OFR2 gives Ca₆HfS₈ in Fm3̄m, cubic an electron band mass of 0.58 m_e.

SCC-DFTB+LJ (tight binding) predicts that C₃₂H₃₄N₂O₂S₂ in P1̄, triclinic (at p = 4.5 GPa) (remark: doubtful) has an electron band mass of 5.43 m_e.

GGA-PBEsol gives AcFeH₆Li in P3m1, trigonal (-1.5% [0001] uniaxial strain, lateral dimensions fixed) an electron band mass of 0.83 m_e.

GGA-PBEsol predicts that HgO₆Ta₂ in P4₂/mnm, tetragonal has an electron band mass of 1.02 m_e.